First-principles data

1. CdAl4As4Se (space group R3m): PET-OMat-S (machine-learned potential) Hill shear modulus 34.04 GPa, E_Hill 86.29 GPa, C11 112.4 GPa, C12 38.01 GPa, C13 32.15 GPa, C33 127.5 GPa
2. Hg5ZnSe2Te4 (space group P3m1, No. 156): PET-OMAD-S (machine-learned potential) Hill shear modulus 13.14 GPa, E_Hill 35.89 GPa, C11 66.52 GPa, C12 34.78 GPa, C13 30.89 GPa, C33 74.05 GPa
3. ZnHg4SSeTe3 (space group Cm): Stillinger-Weber (force field) Hill shear modulus 16.92 GPa, E_Hill 45.62 GPa, Hill-averaged Poisson ratio 0.348, longitudinal acoustic velocity (polycrystalline average) 3.071 km s⁻¹, polycrystalline shear wave velocity 1.482 km s⁻¹, elastic Debye temperature θD 160.8 K
4. In2TiAlSb2P2 (space group P1): PET-OMat-S (machine-learned potential) Hill shear modulus 16.66 GPa, E_Hill 45.10 GPa, Hill-averaged Poisson ratio 0.354, longitudinal acoustic velocity (polycrystalline average) 4.055 km s⁻¹, polycrystalline shear wave velocity 1.929 km s⁻¹, elastic Debye temperature θD 212.0 K
5. Al4S4BrClI2 (space group P1): rVV10 Hill shear modulus 8.48 GPa, E_Hill 21.77 GPa, Hill-averaged Poisson ratio 0.283
6. In6P3AsSb2 (space group P3m1, No. 156): SG4 Hill shear modulus 23.53 GPa, E_Hill 61.75 GPa, C11 89.54 GPa, C12 40.04 GPa, C13 32.68 GPa, C33 102.8 GPa
7. Zn4SSe2Te (space group Amm2): PET-OMat-S+D3(BJ) (machine-learned potential) Hill shear modulus 25.65 GPa, E_Hill 67.32 GPa, maximum zone-centre vibrational frequency of the computational cell 281.1 cm-1, Hill-averaged Poisson ratio 0.312, longitudinal acoustic velocity (polycrystalline average) 4.259 km s⁻¹, polycrystalline shear wave velocity 2.225 km s⁻¹
8. AgHg2GaSe3S (space group Cm, No. 8): PET-OMAD-S (machine-learned potential) Hill shear modulus 16.06 GPa, E_Hill 43.82 GPa, maximum zone-centre vibrational frequency of the computational cell 308.9 cm-1, excess enthalpy over a mechanical mixture of I-42m AgHg2GaSe4 and I-42m AgHg2GaS4 2.272 meV per atom, Hill-averaged Poisson ratio 0.365, longitudinal acoustic velocity (polycrystalline average) 3.308 km s⁻¹
9. CaLa2SnO6 (space group R3, No. 146): MACE-MPA-0 (machine-learned potential) Hill shear modulus 50.92 GPa, E_Hill 130.2 GPa, C11 199.6 GPa, C12 95.21 GPa, C13 55.26 GPa, C33 118.3 GPa
10. LuBiO4 (space group P2/c): DFT (PBEsol) Hill shear modulus 27.66 GPa, E_Hill 77.93 GPa, Hill-averaged Poisson ratio 0.409, longitudinal acoustic velocity (polycrystalline average) 4.257 km s⁻¹, polycrystalline shear wave velocity 1.671 km s⁻¹
11. Cd4S3Te (space group P-4m2, No. 115): PET-OMat-S (machine-learned potential) Hill shear modulus 15.74 GPa, E_Hill 42.54 GPa, C11 76.01 GPa, C12 27.15 GPa, C13 41.02 GPa, C33 59.20 GPa
12. Cd3HgSTe3 (space group R3m, No. 160): PET-OMAD-S (machine-learned potential) Hill shear modulus 13.20 GPa, E_Hill 35.95 GPa, C11 64.24 GPa, C12 33.20 GPa, C13 30.87 GPa, C33 71.93 GPa
13. Y2PtAu (space group P4/mmm, No. 123): hybrid DFT (HSE06) Hill shear modulus 38.43 GPa, E_Hill 102.4 GPa, C11 165.8 GPa, C12 67.80 GPa, C13 75.61 GPa, C33 147.8 GPa
14. AgZn3InTe5 (space group P1, No. 1): MACE-MPA-0 (machine-learned potential) Hill shear modulus 16.84 GPa, E_Hill 44.54 GPa, Hill-averaged Poisson ratio 0.323, longitudinal acoustic velocity (polycrystalline average) 3.416 km s⁻¹, polycrystalline shear wave velocity 1.748 km s⁻¹, elastic Debye temperature θD 183.9 K
15. Mo2Ru3RhSi2 (space group I4mm, No. 107): PET-OMat-S (machine-learned potential) Hill shear modulus 130.4 GPa, E_Hill 334.3 GPa, maximum zone-centre vibrational frequency of the computational cell 359.8 cm-1, Hill-averaged Poisson ratio 0.282, longitudinal acoustic velocity (polycrystalline average) 6.579 km s⁻¹, polycrystalline shear wave velocity 3.626 km s⁻¹
16. Ag2SnSTe2 (space group Cmc21): DFT (PBEsol) Hill shear modulus 12.97 GPa, E_Hill 35.72 GPa, Hill-averaged Poisson ratio 0.377, longitudinal acoustic velocity (polycrystalline average) 3.328 km s⁻¹, polycrystalline shear wave velocity 1.480 km s⁻¹, elastic Debye temperature θD 161.8 K